Simulation summary

| crystal | case | method | remark | result |
|---|---|---|---|---|
| bare Cu(111) surface | reaction Ru(chd)(CO)3 → Ru(CO)3* + chd* (Ru(chd)(CO)3 = tricarbonyl(1,3-cyclohexadiene)ruthenium) at a full inhibitor layer of pyridine (bound by pyridine → C5H4N* + ½ H2; 4.7 per nm²), less one molecule per cell,, 1.48 nm² periodic slab model | r2SCAN+rVV10 | not checked against measurements; from a constrained structure, not a true saddle; the inhibitors move aside, over an unknown barrier | E_TS relative to the separated reactants 1.85 eV; energy barrier with respect to the adsorbed state 2.52 eV; change in transition-state energy due to the inhibitor (inhibited − uninhibited, most favorable site on each) 2.93 eV |
| amorphous SiO2 with 4.1 OH per nm² | (tert-butylimido)tris(dimethylamido)tantalum adsorbed on a full inhibitor layer of (dimethylamino)trimethylsilane (bound by SiMe3(NMe2) + H* → SiC3H9* + C2H7N; 2.8 per nm²), less one molecule per cell,, 1.45 nm² cell | HSE06-D3(BJ)//r2SCAN+rVV10 | not checked against measurements; one patch of a glass that a learned potential made; the slab has a lower form | molecular ΔE_ads (negative for binding) -0.89 eV |
| bare noncrystalline HfO2 | tricarbonyl(2,3-dimethylbutadiene)ruthenium adsorbed, 1.19 nm² periodic slab model | transition-state theory on optB88-vdW//r2SCAN+rVV10 | not checked against measurements; one patch of a glass that a learned potential made | Arrhenius E_a for molecular desorption at 250 °C 1.19 eV; decadic logarithm of the molecular desorption rate constant in s⁻¹ at 150 °C 4.5; decadic logarithm of the molecular desorption rate constant in s⁻¹ at 250 °C 7.3; decadic logarithm of the molecular desorption rate constant in s⁻¹ at 350 °C 9.1; decadic logarithm of the molecular desorption rate constant in s⁻¹ at 450 °C 10.4 |
| bare TiN(100) | reaction [C6H6N]* + Mo(PhEt)2 → [C6H6N]Mo(PhEt)* + PhEt (Mo(PhEt)2 = bis(ethylbenzene)molybdenum) at a full inhibitor layer of aniline (bound by aniline → C6H6N* + ½ H2; 4.5 per nm²), less one molecule per cell,, 1.78 nm² cell, gas at 10 Pa | transition-state theory on optB88-vdW//r2SCAN+rVV10 | not checked against measurements; with estimated vibrations | lg(k_des/s⁻¹) for gaseous product desorption, T = 250 °C 10.5 |
| bare Ru(0001) surface | reaction [C4H10Si]* + Ru(tmm)(CO)3 → [C4H10Si]Ru(tmm)(CO)2* + CO (Ru(tmm)(CO)3 = tricarbonyl(trimethylenemethane)ruthenium) at a full inhibitor layer of butylsilane (bound by SiH3(nBu) → SiC4H10* + H2; 6.3 per nm²), less one molecule per cell,, supercell area 1.57 nm², p_gas = 10 Pa | transition-state theory on r2SCAN+rVV10 | not checked against measurements; a structure isn't fully relaxed; from a constrained structure, not a true saddle; the final products' energy is unknown; the reference layer relaxed to a lower form; with estimated vibrations | log10(r_net / s⁻¹) per site at 150 °C, competing reactions neglected -76.7; log10(r_net / s⁻¹) per site at 250 °C, competing reactions neglected -62.3; log10(r_net / s⁻¹) per site at 350 °C, competing reactions neglected -52.4 |
| bare W(110) surface | reaction Ru(acac)3 → Ru(acac)2* + acac* (Ru(acac)3 = tris(acetylacetonato)ruthenium), 1.48 nm² periodic slab model | r2SCAN+rVV10 | not checked against measurements; a structure isn't fully relaxed | adsorbed-product state energy with respect to the isolated reactants -7.28 eV |